Within DFT (PBEsol), Ta2TiNb3W8Cr2 (Pm) is found to have a cell volume per atom of 15.7 A^3/atom.
Within DFT-LDA, the FeNiSe4(0 0 1) surface (P21/c, No. 14) (11.5 Å thick film) (remark: doubtful: it includes the strain energy of another functional's geometry) is found to have a surface formation energy of 0.75 J m⁻².
Ga substituting for Sb (site 2 of 3) in hexagonal Sb2Te (P-3m1) (1 in 24) was studied in r2SCAN+rVV10, where its DOS near E_F (about ±0.4 eV) equals 0.203 states/eV per atom.
Within HSE06 hybrid DFT, the Hf4AuZnC2(11-20) surface (P-6m2, No. 187) (8.1 Å thick film) is found to have a workfunction of 3.32 eV.
Within DFT (PBEsol), a (110) film of Fe2PtAu (≈8-Å-thick layer) is found to have a magnetic moment of 1.60 μ_B/atom.
Within r2SCAN meta-GGA, ZrTaCo3Ni (R3m, No. 160) is found to have a magnetic moment of 0.58 μ_B/atom.
Mercury replacing aluminum (site 3 of 4) in Ga4Al4N7As (Cm, No. 8) (25% Hg substitution) was studied in r2SCAN meta-GGA (remark: doubtful: the k-mesh, or the interpolation on it, may be too coarse), where its DOS near E_F (about ±0.4 eV) equals 0.149 states/eV per atom.
ordered Ge0.5Sn0.5S0.5Se1.5 (P1, No. 1) was studied in rev-vdW-DF2, where its cell volume per atom equals 23.9 A^3/atom.
Within DFT (PBEsol), W substituting for Nb in NbO (Pm-3m) (4.17% W) is found to have a DOS near E_F (about ±0.4 eV) of 0.440 states/eV per atom.
Within HSE06 hybrid DFT, a neutral missing iridium atom in Ir2PdSi2 (P4/mbm, No. 127) (cell size N_atoms = 40) is found to have a DOS near E_F (about ±0.4 eV) of 0.262 states/eV per atom.
Within DFT (PBEsol), the TiMo2SiC4(11-20) surface (P3m1, No. 156) (8.3 Å thick film) is found to have a surface formation energy of 1.98 J m⁻².
Within AM05, Ti substituting for Mo in MoCoNi2Si5 (I-4m2) (1 in 5) is found to have a DOS near E_F (about ±0.4 eV) of 0.423 states/eV per atom.